First-principles data

Task: estimate the N12-SX result for the (11-20) surface of RbNbCl6 [R-3] (4.7 Å film).
Answer: theoretical electronic band gap 3.7 eV

Q: What does HISS give for the neutral Pt vacancy (VPt) in monoclinic Ti$_3$PtSi$_4$ [Pm] (calculated in a cell of 32 atoms)?
A: The D(E) averaged from about 0.4 eV below to about 0.4 eV above E$_F$ is 0.377 states/eV per atom.

Q: What does r2SCAN+SOC give for a (110)-oriented surface of tetragonal Nb$_4$VIr$_5$ [P4/mmm] (8.0 Å slab)?
A: The work function φ is 4.5 eV.

Task: estimate the DFT (r2SCAN) result for neutral antisite B on the P sublattice (BP) in orthorhombic B$_5$N$_3$P$_2$ [Imm2] (calculated in a cell of 70 atoms).
Answer: average displacement of first-nearest-neighbor atoms away from the defect site -0.152 angstrom and maximum host-atom displacement Δr$_{max}$ 0.232 angstrom

Q: What does HSE12s give for a (10-10)-oriented slab of LaRhGa (~12 Å thick, indexed on the ordered crystal's axes, outermost La replaced by Y)?
A: The work function φ is 3.0 eV.

Task: estimate the r2SCAN+SOC result for a (100)-oriented surface of tetragonal Ta$_5$Mo$_2$ [I4/mmm] (4.8 Å slab) (remark: doubtful: it includes the strain energy of another functional's geometry).
Answer: surface formation energy 3.1 J/m^2

Q: What does PET-OMAD-S (machine-learned potential) give for tetragonal Ba$_2$SrGa [P4/mmm]?
A: The bulk modulus B is 14 GPa.

Task: estimate the DFT-PBEsol result for a (110)-oriented surface of tetragonal germanium ditelluride (GeTe$_2$) [I-42d] (12.4 Å slab).
Answer: mean nearest-neighbour distance 2.608 angstrom, distance between the top and bottom atomic planes of the slab 10.49 angstrom and shortest nearest-neighbor distance 2.577 angstrom

Task: estimate the DFT (r2SCAN) result for La replacing Ba (LaBa) in trigonal Ba$_2$CaS$_3$ [P-3m1] (dopant: La, 12.5%).
Answer: theoretical largest E$_g$ near the Fermi energy 2.334 eV and theoretical E$_{LUMO}$ − E$_{HOMO}$ 0.000 eV

Q: What does r2SCAN+rVV10 give for Cr substituting for Cu (2-fold site) in Cu4O3 [I41/amd] (1 in 16) (remark: doubtful: differences from other cells or methods may come from unequal k-meshes, smearings or other settings)?
A: The maximum atom-resolved spin moment is 3.271 μ_B.

Task: estimate the hybrid DFT (HSE06) result for the (110) surface of TaAs2 [I4/mmm] (9.6 Å film) (remark: doubtful).
Answer: work function φ 4.2 eV

Q: What does r2SCAN+SOC give for the (010) surface of Sr2Cu [Pnma] (6.4 Å film) (remark: doubtful)?
A: The D(E) averaged from about 0.2 eV below to about 0.2 eV above E$_F$ is 0.744 states/eV per atom.

Task: estimate the DFT (LDA) result for the (100) surface of Y3Sc2InN6 [C2/m] (15.0 Å film) (remark: doubtful: it includes the strain energy of another functional's geometry).
Answer: surface formation energy 2.7 J/m^2

Task: estimate the DFT (r2SCAN) result for the (11-20) surface of RbHS [R3m] (10.3 Å film).
Answer: surface formation energy 0.2 J/m^2

Q: What does DFT-PBEsol give for a neutral interstitial O atom (O$_\text{i}$) in cubic SrMg$_4$La [F-43m] (calculated in a cell of 24 atoms)?
A: The D(E) averaged from about 0.4 eV below to about 0.4 eV above E$_F$ is 0.791 states/eV per atom.

Task: estimate the DFT (r2SCAN) result for Ge replacing In (GeIn) in tetragonal InSn$_3$ [I4/mmm] (1 out of 8).
Answer: substitutional energy 0.6 eV